Simulation summary

zinc-blende CdTe [F-43m], interstitial Te, charge +2, atom: Cd with 4 Te at 2.74 to 3.20 Å, 3.2 Å from the defect
functional: HSE06 ΔSCF on r2SCAN geometries
remark: such values missed their lab check, which had only other elements; metastable, as the same atoms form a lower defect
binding-energy shift of the Cd 3d photoemission peak from its position in the defect-free material: 0.99 eV